| Formula | System | Method | Remark | Result |
|---|---|---|---|---|
| bare amorphous InGaZnO4 | surface O atom (bonded to Zn and Ga, and to Si of the adsorbate; 0.5 Å below the adsorbate-free surface's top heavy atom) beside intact adsorbed SiH(NMe2)3, coverage 0.86 per nm² | r2SCAN on r2SCAN+rVV10 geometries | one small patch, and a learned potential made the glass; at best metastable, as a reacted form is lower; a bond of the surface opens | Bader charge of O (ground state) -1.48 e; Bader charge of O (with the core hole, counting its charge) -0.90 e |
| SiOCH, modeled as methylated amorphous SiO2 with 2.8 Si-CH3 and 1.4 OH per nm² | reaction OH* + EtSH → SEt* + H2O (EtSH = ethanethiol), 1.45 nm² cell | r2SCAN+rVV10 | one patch of a glass that a learned potential made; the slab may have a lower form | Bader charge of the reacting Si atom at the transition state 3.27 e; Bader charge of the reacting O atom at the transition state -1.33 e; Bader charge of the reacting S atom at the transition state -0.62 e; Bader charge of the reacting H atom at the transition state 0.54 e |
| an isolated pair of neutral Y and Ag atoms | lowest electronic state found, head-on collision, by centre-of-mass energy | scalar-relativistic CCSD(T) | not checked against measurements | distance of closest approach (at 1 eV) 2.063 Å; distance of closest approach (at 3 eV) 1.928 Å; distance of closest approach (at 10 eV) 1.692 Å; distance of closest approach (at 100 eV) 1.154 Å; distance of closest approach (at 300 eV) 0.918 Å; distance of closest approach (at 1000 eV) 0.682 Å |
| missing O atom near the interface of a HfO2 film on Si(001) | 0.3 Å into the amorphous HfO2 from interface 1, the upper (001) face of Si against HfO2, total charge +1, reaction: H in the O vacancy → the vacancy + H on a nearby anion | r2SCAN meta-GGA | one path at one site in one model; not checked against measurements | forward barrier 1.96 eV; reverse barrier 2.02 eV; reaction energy (final less initial state) -0.06 eV |
| Σ61 (650)[001] symmetric tilt grain boundary in diamond-cubic Si | - | DFT (PBEsol) | not checked against measurements; may depend on the cell's size | work of separation 2.69 J/m² |
| an isolated pair of neutral Sr and Lu atoms | lowest electronic state found, positive if the Lu end is positive | scalar-relativistic r2SCAN | - | dipole moment (2.4 Å apart) -2.94 D; dipole moment (2.6 Å apart) -1.63 D; dipole moment (2.8 Å apart) -1.26 D; dipole moment (3 Å apart) -1.35 D |
| RhCl(PF3)2 + SiH2 → Rh(SiH2Cl)(PF3)2 (insertion, gas phase) | - | transition-state theory with Eckart tunneling on CCSD(T)//ωB97X-D3(BJ) | the same calculation in ωB97M-V missed its lab check on rates; in ωB97M-V at 300 °C it's limited by collisions, so only an upper bound; overstated, as the saddle lies below the reactants; may be far slower at low pressure; its basis overbinds saddles with such heavy atoms, so the barrier is probably too low | log10 of the rate constant in cm³ molecule⁻¹ s⁻¹ (100 °C, high-pressure limit) -9.4; log10 of the rate constant in cm³ molecule⁻¹ s⁻¹ (200 °C, high-pressure limit) -9.3; log10 of the rate constant in cm³ molecule⁻¹ s⁻¹ (300 °C, high-pressure limit) -9.3; log10 of the rate constant in cm³ molecule⁻¹ s⁻¹ (400 °C, high-pressure limit) -9.2 |
| C2H2 adsorbed on bare W(110) | coverage 0.88 per nm², intact | RPBE | the same calculation in r2SCAN+rVV10 missed its lab check | adsorption energy (negative if bound) -3.92 eV |